Within GAM, Ag4TiTe4 (space group I-42m) is found to have an absorption edge at α = 10 μm⁻¹ of 1.450 eV, a reflectivity at 589 nm of 35.00 %, an index of refraction at 589 nm of 3.263, an imaginary part of the refractive index at 589 nm of 1.381, an index of refraction at 193 nm of 1.523 and an imaginary part of the refractive index at 193 nm of 1.817.
A neutral vacancy on the Pd sublattice (next to 4 Bi and 8 Pd) in MnPd6Bi (space group P4/mmm) (32-atom cell) was studied in PBEsol, where its density of states N(E) averaged over approximately EF ± 0.4 eV equals 0.671 states/eV per atom, its degree of spin polarisation around EF equals 9.55 %, its total magnetic moment per cell equals 18.65 μB and its highest spin magnetic moment among all atomic sites equals 3.996 μB.
HfS(110) surface (space group I4_1md) (8.3 Å film) was studied in HISS, where its ionization potential equals 2.85 eV.
Ti6MoCu (space group I4/mmm) was studied in EAM (force field) (remark: doubtful: it relaxed to a cell whose proportions differ from the given one's by over 8%), where its lowest ω_opt(Γ) (< 0 if imaginary) equals 127.3 1/cm.
Within EV93, an I-for-Cl substitution (site 1 of 2) in Cs2NiBrCl5 (space group I4mm) (5% I) is found to have a median optical transition energy of 3.280 eV.
The (100) surface of Mn4Co3Ni (space group I4/mmm) (4.0 Å film) was studied in PBEsol, where its WF equals 4.72 eV.
The (100) surface of BaGa (space group I4/mmm) (3.7 Å film) was studied in rVV10+SOC, where its WF equals 3.51 eV.
Within AM05, Li substituting for Si in Co2FeSi (space group Fm-3m) (1 in 8) is found to have a density of states N(E) averaged over approximately EF ± 0.4 eV of 0.878 states/eV per atom, a degree of spin polarisation around EF of -54.73 %, a total magnetic moment per cell of 42.51 μB and a highest spin magnetic moment among all atomic sites of 2.739 μB.
Pt9CuZn2 (space group P4/mmm) was studied in PET-OMAD-S (machine-learned potential), where its second-order elastic constant C44 equals 94.63 GPa and its ν_VRH equals 0.354.
Ca3Mg4Y2 (space group P-3m1) was studied in MS-B86bl, where its density of states N(E) averaged over approximately EF ± 0.2 eV equals 0.897 states/eV per atom.
The (100) surface of Ti5In2Bi (space group I4/mmm) (8.4 Å film) was studied in HSE06, where its density of states N(E) averaged over approximately EF ± 0.2 eV equals 0.583 states/eV per atom.
Within HSE06, HfAu5(100) surface (space group Cmmm) (13.0 Å film) is found to have a WF of 4.82 eV.
Within r²SCAN, a slab model of the (110) surface of PtZnIn (about 11 Å thick, with Sn for the outermost In) is found to have a density of states N(E) averaged over approximately EF ± 0.2 eV of 0.396 states/eV per atom.
Within PBEsol, an Al-for-Cu substitution in Li2CuRhO4 (space group P2/m) (1 in 4) is found to have a density of states N(E) averaged over approximately EF ± 0.4 eV of 0.413 states/eV per atom, a degree of spin polarisation around EF of -1.99 %, a total magnetic moment per cell of 2.478 μB and a highest spin magnetic moment among all atomic sites of 0.316 μB.
ThCr2Si2-type SrCo2Si2(100) surface (space group I4/mmm) (5.8 Å film) was studied in mBEEF (remark: doubtful: it includes the strain energy of another functional's geometry), where its surface formation energy equals 1.51 J m-2.
Zr2BN(001) surface (space group Cmcm) (12.7 Å film) was studied in r²SCAN, where its density of states N(E) averaged over approximately EF ± 0.2 eV equals 0.343 states/eV per atom.
Within r2SCAN+rVV10, PbBiPO5 (space group P-1) (remark: doubtful) is found to have a hole effective mass mh* harmonically averaged over directions of 2.125 m₀.
Within r²SCAN, a Si-for-Te substitution in zinc-blende CdTe (space group F-43m) (1 in 16) is found to have an a-axis lattice constant of 6.519 Å, an average of the 4 shortest interatomic distances from the doping site of 2.561 Å and a volume change per atom of -1.725 %.
Ta3WRu2(101) surface (space group P4/mmm) (9.0 Å film) was studied in HISS, where its density of states N(E) averaged over approximately EF ± 0.2 eV equals 0.474 states/eV per atom.
Within PBEsol, a neutral vacancy on the Cu sublattice (4-fold site) in Cu7BiO12 (space group Im-3) (40-atom cell) is found to have a density of states N(E) averaged over approximately EF ± 0.4 eV of 0.576 states/eV per atom.
A neutral vacancy on the Al sublattice (next to 12 Ti) in Ti8Al3 (space group C2/m) (33-atom cell, Al-rich) was studied in HSE06 (remark: doubtful: it includes the strain energy of another functional's geometry), where its ΔEf equals 3.82 eV.
Within r2SCAN+D3(BJ), Mg2SbAsSe6 (space group R3) is found to have a volume of 25.5 Å3/atom.
The (010) surface of Y2Zr2O7 (space group C2/m) (14.1 Å film) was studied in r2SCAN+D3(BJ)-ATM, where its CBM depth below vacuum equals 1.65 eV.
The (001) surface of GaAl4N5 (space group Immm) (7.2 Å film) was studied in HISS, where its ionization potential equals 5.50 eV.
Hf2Ir(100) surface (space group I4/mmm) (8.1 Å film) was studied in SG4, where its computed band gap equals 0.00 eV.
Neutral antisite Cu on the Se sublattice (site 2 of 2) in Cu2ZnSiSSe3 (space group P1) (40-atom cell, from the pure elements) was studied in r2SCAN-L (remark: doubtful: it includes the strain energy of another functional's geometry), where its ΔEf equals 3.02 eV.
A Ge-for-S substitution in B1 PbS (1 in 16) was studied in HSE06 (remark: doubtful: the moment doesn't fit the electron count, so bands are partly filled on this k-mesh), where its computed HOMO-LUMO energy gap ΔEHL equals 0.000 eV, its total magnetic moment per cell equals 1 μB and its highest spin magnetic moment among all atomic sites equals 0.328 μB.
Fe8Pt (space group I4/mmm) was studied in PET-OMat-S (machine-learned potential), where its polycrystalline shear modulus in the Voigt-Reuss-Hill approximation equals 74.21 GPa, its Hill Young's modulus EH equals 192.0 GPa, its second-order elastic constant C11 equals 214.9 GPa, its second-order elastic constant C12 equals 122.3 GPa, its second-order elastic constant C13 equals 126.5 GPa and its second-order elastic constant C33 equals 213.7 GPa.
A Lu-for-La substitution in La2NiCuGe2 (space group P-6m2) (1 in 8) was studied in PBEsol, where its ΔE_sub equals 0.22 eV.
Within revTPSS, BeAg2SiSe4 (space group I-4) is found to have a computed width of the largest electronic gap close to EF of 1.570 eV and a computed HOMO-LUMO energy gap ΔEHL of 1.570 eV.
Mg5Pt20Zn13Sn2 (space group C2/m) (middle pair) was studied in PBEsol, where its density of states N(E) averaged over approximately EF ± 0.4 eV equals 0.225 states/eV per atom.
Within HSE06, a neutral O interstitial in La3CrAlS7 (space group P63) (24-atom cell) is found to have a computed HOMO-LUMO energy gap ΔEHL of 1.812 eV, a total magnetic moment per cell of 8 μB and a highest spin magnetic moment among all atomic sites of 3.623 μB.